First-principles data

BaGa2Si2 (Pnma, #62)
functional: r2SCAN meta-GGA
shortest Ga–Si bond length: 2.48 Å
shortest Ba–Si bond length: 3.30 Å

Sr3Pd3Cu (C2/m, #12)
functional: r2SCAN meta-GGA
shortest Pd–Cu bond length: 2.54 Å
nearest-neighbour spacing d(Pd–Pd): 2.76 Å
shortest Sr–Pd bond length: 3.10 Å

CsLiCrTe3 (P21/m)
functional: r2SCAN+rVV10
shortest Li–Te bond length: 2.68 Å
shortest Cr–Te bond length: 2.73 Å
shortest Cs–Te bond length: 3.76 Å

CsRbVSe3 (C2/m, #12)
functional: r2SCAN+rVV10
shortest V–Se bond length: 2.27 Å
shortest Rb–Se bond length: 3.42 Å
shortest Cs–Se bond length: 3.58 Å